- K3Sb7O9S3 [P63]: r2SCAN hole mass (in the ab plane) 13 m_e, hole mass (along c) 2.4 m_e
- Fr2FeF6 [I4/mmm]: r²SCAN+U electrons per atom (filled shells, Fe 3d) 5.4, band centre from the valence band top (filled shells, Fe 3d) -5.87 eV, electrons per atom (filled shells, F 2p) 5.6, band centre from the valence band top (filled shells, F 2p) -2.57 eV
- Ag2Cr2TiSe6 [P-31m]: r²SCAN shifted to the HSE06 gap refractive index at 589 nm (across c) 3.97, refractive index at 589 nm (along c) 3.90
- Sr4Pd5As5 [Cmcm]: r2SCAN electrons per atom (filled shells, Pd 4d) 9.4, band centre from the Fermi level (filled shells, Pd 4d) -2.97 eV, electrons per atom (filled shells, As 4s) 1.7, band centre from the Fermi level (filled shells, As 4s) -11.16 eV, electrons per atom (filled shells, As 4p) 4.0, band centre from the Fermi level (filled shells, As 4p) -3.07 eV
- Tl2Sn(PO4)2 [P-3]: r2SCAN electron mass (in the ab plane) 0.77 m_e, electron mass (along c) 7.5 m_e
- Pd6CuAg [P4/mmm]: r2SCAN absorption of a small sphere in water (400 to 700 nm) 17 μm²/μm³, absorption of a small sphere in water (700 to 1350 nm) 3.8 μm²/μm³
- CuFeAlO4 [P21]: r²SCAN+U mean Bader charge (Cu) 1.24 e, mean Bader charge (Fe) 1.84 e, mean Bader charge (Al) 2.59 e, mean Bader charge (O) -1.42 e
- YRh2P2 [P4/nmm]: r2SCAN absorption of a small sphere in water (400 to 700 nm) 15 μm²/μm³, absorption of a small sphere in water (700 to 1350 nm) 6.5 μm²/μm³
- Sr3(BO3)2 [Pnnm]: r2SCAN energy of formation -3.04 eV per atom
- V6CrGa [Amm2]: r2SCAN plasma frequency 2.67 eV, rms Fermi velocity 1.79 ×10⁵ m/s, resistivity times mean free path 13.9 ×10⁻¹⁶ Ω m², lowest plasma frequency 2.26 eV, highest plasma frequency 3.34 eV, resistivity times mean free path along best axis 9.38 ×10⁻¹⁶ Ω m²
- Ba2As2O7 [P-1]: r2SCAN mean electron mass 0.52 electron masses
- Ag2GeO4 [Fddd]: r2SCAN mean Bader charge (Ag) 1.03 e, mean Bader charge (Ge) 2.40 e, mean Bader charge (O) -1.11 e